Calculated properties

## Ca2Pt7GaP3 (space group I-4m2), neutral Pt vacancy (site 3 of 4), 26-atom cell, from the pure elements
MACE-MPA-0 (machine-learned potential) results
formation energy E<sub>f</sub>: 1.08 eV

## CsCl-type neptunium monotelluride, P<sub>Te</sub> center, 1 out of 16
PBEsol+SOC results
N(E) within ~0.4 eV of E<sub>F</sub>: 2.491 states/eV per atom
M<sub>tot</sub> per cell: 68.72 Bohr magnetons
maximum site-projected spin moment: 3.907 Bohr magnetons
highest atom-resolved orbital moment m<sub>L</sub> in absolute value: 3.305 Bohr magnetons

## 6R-tantalum diselenide, S<sub>Se</sub> center (site 2 of 4), 1 out of 16
HSE06+D3(BJ) results
N(E) within ~0.4 eV of E<sub>F</sub>: 0.367 states/eV per atom

## Ga<sub>3</sub>CoTi<sub>2</sub>(10-10) (space group P6<sub>3</sub>/mmc), 8.7-Å-thick slab
r²SCAN+rVV10 results
magnetization M: 0.49 μB/atom

## cinnabar cadmium telluride, Mg<sub>Cd</sub> center, 1 out of 12
GGA-PBEsol results
lattice constant a: 4.513 Å
lattice parameter c: 10.29 Å
mean distance between the dopant and its 4 nearest neighbours: 2.816 Å
change in cell volume per atom: -0.214 %

## MgIn2 (space group I4/mmm), neutral In vacancy, 27-atom cell, Mg-rich
GGA-PBEsol results
formation energy E<sub>f</sub>: 0.37 eV

## Al<sub>2</sub>Ti<sub>4</sub>HfC<sub>3</sub> (space group R-3m)
r²SCAN results
N(E) within ~0.4 eV of E<sub>F</sub>: 0.314 states/eV per atom

## Hf6PtP2 (space group P-62m), (10-10) surface, 6.3 Å film
GGA-PBEsol results
specific surface energy: 1.92 J/m^2

## InCu<sub>2</sub>Sc<sub>2</sub>(100) (space group P4/mbm), 3.6-Å-thick slab
LDA results
remark: doubtful: it includes the strain energy of another functional's geometry
specific surface energy: 1.65 J/m^2

## Mn<sub>2</sub>SrF<sub>6</sub>(010) (space group C2/m), 4.1-Å-thick slab
GGA-PBEsol results
remark: not the ground state
maximum site-projected spin moment: 4.122 Bohr magnetons

## Ga<sub>2</sub>In<sub>3</sub>AsNSb<sub>3</sub> (space group P1)
N12 results
mixing energy relative to In<sub>3</sub>Ga<sub>2</sub>N<sub>2</sub>Sb<sub>3</sub> and In<sub>3</sub>Ga<sub>2</sub>As<sub>2</sub>Sb<sub>3</sub> in the C2 structure: 4.065 meV/atom

## Ruddlesden–Popper potassium tetrafluoronickelate(II), (001) surface plane, 6.5-Å-thick slab
HSE results
remark: not the ground state
E<sub>vac</sub> − E<sub>CBM</sub>: 0.63 eV

## Ni<sub>3</sub>PtFe<sub>3</sub>Mn(110) (space group P4mm), 5.5-Å-thick slab
HSE results
remark: doubtful: it includes the strain energy of another functional's geometry
specific surface energy: 1.95 J/m^2

## A15 triniobium aluminide
OFR2 results
N(E) within ~0.4 eV of E<sub>F</sub>: 1.276 states/eV per atom

## SnAu<sub>2</sub>BaSe<sub>2</sub>S<sub>2</sub> (space group C2)
HSE results
hole effective mass (harmonic mean over directions): 0.627 m_0
mixing energy relative to BaAu<sub>2</sub>SnS<sub>4</sub> and BaAu<sub>2</sub>SnSe<sub>4</sub> in the I222 structure: 3.738 meV/atom

## Cr4InAlC2 (space group P-6m2), (11-20) surface, 5.7 Å film
GGA-PBEsol results
average nearest-neighbor distance: 2.090 Å
slab thickness between the outermost nuclei: 4.815 Å
minimum atomic pair distance r<sub>min</sub>: 1.871 Å

## Bi<sub>2</sub>S<sub>2</sub>Se (space group Immm)
EV93 results
hole effective mass (harmonic mean over directions): 0.253 m_0

## Fe2Hf3Si4 (space group C2/m)
r²SCAN results
minimum atomic pair distance r<sub>min</sub>: 2.222 Å

## ZrTiW2Si8 (space group C222), neutral W vacancy, 24-atom cell, from the pure elements
GGA-PBEsol results
formation energy E<sub>f</sub>: 2.63 eV

## SnSrBaTe<sub>3</sub> (space group C2)
PET-MAD-S 1.6 (machine-learned potential) results
E<sub>form</sub>: -1.45 eV per atom

## Ba2Nb5O9 (space group P4/mmm), Ag substituting for Nb (5-fold site), 1 in 10
r²SCAN results
lattice constant a: 4.230 Å
lattice parameter c: 12.20 Å
mean distance between the dopant and its 5 nearest neighbours: 2.342 Å
change in cell volume per atom: 2.127 %

## SnIn<sub>3</sub>Pt<sub>2</sub>Ca<sub>2</sub> (space group Cm)
HSE results
E<sub>form</sub>: -0.82 eV per atom

## Ni<sub>2</sub>CoW<sub>3</sub>Ti<sub>6</sub> (space group Cmmm)
EAM (force field) results
cell volume per atom: 15.6 Å3/atom

## WTa<sub>10</sub>(001) (space group C2/m), 12.3-Å-thick slab
GGA-PBEsol results
work function Φ: 4.00 eV